Task: estimate the ωB97M-V//ωB97X-D3(BJ) result for the gas-phase formation of WH2Cl4 and HCl from WHCl5 and H2 by protonolysis (remark: this method missed its lab check on transition metals' reaction enthalpies).
Answer: reaction enthalpy at 298 K 13.8 kJ/mol, Gibbs energy of reaction at 100 °C and 1 bar 4.6 kJ/mol, Gibbs energy of reaction at 200 °C and 1 bar 2.3 kJ/mol, Gibbs energy of reaction at 300 °C and 1 bar 0.3 kJ/mol and Gibbs energy of reaction at 400 °C and 1 bar -1.5 kJ/mol

Task: estimate the PBE0-D3(BJ)//ωB97X-D3(BJ) result for the gas-phase formation of SiHI2CH3 and CH4 from SiHI(CH3)2 and HI by protonolysis.
Answer: reaction enthalpy at 298 K -79.5 kJ/mol

Q: What does ωB97M-V//ωB97X-D3(BJ) give for the gas-phase formation of W(OH)2Br3 and HBr from W(OH)Br4 and H2O by protonolysis (remark: this method missed its lab check on transition metals' reaction enthalpies; strong spin-orbit coupling is left out)?
A: The reaction enthalpy at 298 K is -14.6 kJ/mol, the Gibbs energy of reaction at 100 °C and 1 bar is -13.1 kJ/mol, the Gibbs energy of reaction at 200 °C and 1 bar is -13.0 kJ/mol, the Gibbs energy of reaction at 300 °C and 1 bar is -13.1 kJ/mol and the Gibbs energy of reaction at 400 °C and 1 bar is -13.3 kJ/mol.

Q: What does PBE0-D3(BJ)//ωB97X-D3(BJ) give for the vapor-phase ligand metathesis of SiH2F2 with AlH3 giving SiH3F and AlH2F (remark: not checked against measurements)?
A: The reaction enthalpy at 298 K is -37.7 kJ/mol.